{"formula": "CoAs₂P₂", "sg": "P2₁/c", "xc": "DFT (PBE)", "volume per atom [Å³ per atom]": 16}
{"formula": "Cs2KHoCl6", "sg": "Fm-3m", "xc": "DFT (PBEsol)", "maximum spin magnetic moment on a single atom [Bohr magnetons]": 3.798}